{"compound": "rhombohedral In3 Te4", "space_group": "R-3m, No. 166", "method": "r2SCAN+rVV10", "magnetic moment [μB/atom]": 0.0}